DFT results

We ran r²SCAN+U on K3TlCo2F9 [P-3m1] and found that its average volume per atom is 15.5 Å3/atom.